Calculated properties

RPBE predicts that bulk diffusion of Nb in Ir (remark: the same calculation in r2SCAN missed its lab check) has an activation energy including any defect formation of 4.10 eV.
r2SCAN+rVV10 gives the band of the Si-Cl stretch of Cl bonded to Si (one mode per cell) at the reacting site after the step O-H* + SiMe3Cl → O-SiMe2Cl* + CH4 on amorphous SiO2 with 4.1 OH per nm² (1.5 nm² cell) (remark: not checked against measurements; one small patch, and a learned potential made the glass; the product may have lower forms; less sure, as it couples to atoms that were held) an infrared intensity (per cell, field normal to the surface) of 2.7 km/mol.